With r2SCAN meta-GGA, we obtain for SnAu2Ba2 [C2/c, #15] an interband ε2 (3 eV) of 6.2 and an interband ε2 (5 eV) of 6.8.
Calculations on LaRhPd [Imma] with r2SCAN meta-GGA yield an interband ε2 (0.5 eV) of 45, an interband ε2 (0.75 eV) of 37, an interband ε2 (1 eV) of 33, an interband ε2 (1.25 eV) of 39, an interband ε2 (1.5 eV) of 39 and an interband ε2 (2 eV) of 23.